r²SCAN predicts that BaMgAg (I4/mmm) has a resistivity times mean free path, ρλ (along c) of 46.24 10⁻¹⁶ Ω m².
PBEsol predicts that VNb4 (R-3m) (on the lattice of VMo4) has a resistivity times mean free path, ρλ (along c) of 4.171 10⁻¹⁶ Ω m².
r²SCAN gives ordered TaGe₀.₅Si₁.₅ (P4mm) a resistivity times mean free path, ρλ (along c) of 17.17 10⁻¹⁶ Ω m².
r²SCAN predicts that Al₂LaZn₃ (P6/mmm) has a resistivity times mean free path, ρλ (along c) of 12.72 10⁻¹⁶ Ω m².
PBEsol gives Si₃C (P-4m2) (-0.8% biaxial strain parallel to (001)) (remark: doubtful) a resistivity times mean free path, ρλ (along c) of 65.53 10⁻¹⁶ Ω m².
PBEsol gives La2AgAu (R3m) a resistivity times mean free path, ρλ (along c) of 16.31 10⁻¹⁶ Ω m².
PBEsol predicts that Pd₅Ga (P-62m) has a resistivity times mean free path, ρλ (along c) of 14.58 10⁻¹⁶ Ω m², a Poisson's ratio (Hill average) of 0.393, a longitudinal speed of sound in a polycrystal of 4.691 km/s, a transverse speed of sound in a polycrystal of 1.966 km/s and an elastic Debye temperature of 271.9 K.
r²SCAN+rVV10 gives CaVB₄ (P6/mmm) (same cell size and shape as CaNbB₄) a resistivity times mean free path, ρλ (along c) of 19.80 10⁻¹⁶ Ω m².
r²SCAN gives cobalt aluminide (P4/mmm) a resistivity times mean free path, ρλ (along c) of 18.77 10⁻¹⁶ Ω m².
r²SCAN gives Cu₂GaSi (P4/mmm) a resistivity times mean free path, ρλ (along c) of 9.182 10⁻¹⁶ Ω m².
PBEsol gives ZrNi₄Ag (F-43m) (-1.2% biaxial strain parallel to (001)) a resistivity times mean free path, ρλ (along c) of 12.79 10⁻¹⁶ Ω m², an energy relative to the unstrained cell of 3.727 meV/atom and a mean in-plane stress, positive in tension of -3.985 GPa.
r²SCAN gives Sc2S (P63/mmc) a resistivity times mean free path, ρλ (along c) of 7.672 10⁻¹⁶ Ω m².